Simulation summary

formula, symmetry, method, Hill-averaged shear modulus GH [GPa], Young's modulus (Voigt–Reuss–Hill average) [GPa], ν (Hill average), longitudinal sound velocity vl (polycrystalline) [km s⁻¹], transverse elastic wave velocity in the polycrystal [km s⁻¹], Debye temperature from elastic constants [K]
In2CoYb, Cmcm, MACE-MPA-0 (machine-learned potential), 28.19, 71.95, 0.276, 3.212, 1.786, 212.3